Calculations on a Si$_{\mathrm{Ga}}$ center in ordered Al$_{0.25}$Ga$_{0.75}$P (P-43m) (1 out of 12) with r2SCAN+rVV10 yield a substitution energy of 1.7 eV.

With PET-OMAD-S (machine-learned potential), we obtain for ordered ZnS$_{0.8}$Se$_{0.2}$ (Cm) a volume of 20 Å³/atom.

Calculations on the (11-20) surface of Al2PAs (R3m) (3.9 Å film) with vdW-DF-cx yield a computed smallest direct gap of 2.228 eV.

Calculations on a Pb$_{\mathrm{Sb}}$ center in Au$_5$Sb (R32) (1 out of 4) with PBEsol (remark: doubtful) yield a substitution energy of 0.0 eV.

With LDA, we obtain for a Li$_{\mathrm{i}}$[0] center in Sn$_2$TiSe$_6$ (R-3) (calculated in a cell of 36 atoms) a density of states within about 0.4 eV of the Fermi level of 0.437 states/eV per atom.

With PBE, we obtain for the (001) surface of RuO2 (P42/mnm) (10.8 Å film) (remark: doubtful: it includes the strain energy of another functional's geometry) a surface energy of 1.7 J/m2.

With PBEsol, we obtain for a V$_{\mathrm{Ti}}$[0] center in pyrophanite (manganese metatitanate) (calculated in a cell of 40 atoms) a net spin moment of the cell of 1.999 μB and a largest spin moment on one atom of 4.237 μB.

Calculations on a two-dimensional (2D) nanosheet of 3R-niobium(IV) sulfide (R3m) (1 ML) with r2SCAN+D3(BJ) yield a mean distance to the nearest neighbour of 2.476 Å, a height between the outermost atoms of 3.104 Å and a lattice constant a of 3.341 Å.